DFT results

trigonal Pt$_3$S$_4$Se$_2$ (space group P$\bar{3}$m1, trigonal), with the lattice vectors of Ge$_3$S$_4$Se$_2$ by rev-vdW-DF2 -> theoretical minimum direct energy gap 1.009 eV